Calculated properties

According to r2SCAN+rVV10, a surface Ni atom (bonded to 6 Al and 3 Ni, and to N of the adsorbate; 0.1 Å below the adsorbate-free surface's top heavy atom; one of 2 alike) beside intact adsorbed NO on clean NiAl(110) slab (areal coverage of 1.08 per square nanometer) has a length of the shortest nickel–aluminum bond of 2.30 Å, a Ni-Al bond length (max) of 2.79 Å, a shortest Ni–Ni bond of 2.54 Å, a max. Ni-Ni bond distance of 2.84 Å and a nickel–nitrogen bond distance to the adsorbate of 1.88 Å.